First-principles data

## Ge(110) [Fd3̄m] grown on InGaP₂(100) [P4̄m2] [zincblende (110)]
r2SCAN+rVV10 results
remark: not checked against measurements
ΔEv (Ge relative to InGaP₂): 0.85 eV
ΔEc (Ge relative to InGaP₂): -0.17 eV

## BaCu₂Se₂(101) [Pnma] grown on SrF₂(111) [Fm3̄m]
r2SCAN+rVV10 with HSE06 band edges results
ΔEv (BaCu₂Se₂ relative to SrF₂): 5.98 eV
ΔEc (BaCu₂Se₂ relative to SrF₂): -1.40 eV

## BaTiF₆(011̄2) [R3̄m] grown on Ag₂O(100) [Pn3̄m]
r2SCAN+rVV10 with HSE06 band edges results
ΔEv (BaTiF₆ relative to Ag₂O): -4.36 eV
ΔEc (BaTiF₆ relative to Ag₂O): 1.25 eV

## AgGaSe₂(101) [I4̄2d] grown on AgInS₂(101) [I4̄2d]
r2SCAN+rVV10 with dielectric-dependent hybrid r2SCAN band edges results
remark: not checked against measurements
ΔEv (AgGaSe₂ relative to AgInS₂): 0.38 eV
ΔEc (AgGaSe₂ relative to AgInS₂): 0.22 eV

## AlAs(100) [F4̄3m] grown on ZnGeAs₂(100) [I4̄2d], coincidence cell 3
HSE06 hybrid DFT results
remark: not checked against measurements
ΔEv (AlAs relative to ZnGeAs₂): -0.57 eV
ΔEc (AlAs relative to ZnGeAs₂): 0.36 eV

## P-3m1 HfS2(0001) on P63/mmc LiO(0001)
r2SCAN+rVV10 with HSE06 band edges results
ΔEv (HfS₂ relative to LiO): -0.37 eV
ΔEc (HfS₂ relative to LiO): -2.88 eV

## CdTe(110) [F4̄3m] grown on KLaTe₂(101̄4) [R3̄m]
r2SCAN+rVV10 with HSE06 band edges results
ΔEv (CdTe relative to KLaTe₂): 0.31 eV
ΔEc (CdTe relative to KLaTe₂): -0.36 eV

## P-4m2 InGaP2(100) [zincblende (110)] on I-42d CdSnP2(110)
HSE06 hybrid DFT results
remark: not checked against measurements
ΔEv (InGaP₂ relative to CdSnP₂): -0.05 eV
ΔEc (InGaP₂ relative to CdSnP₂): 0.54 eV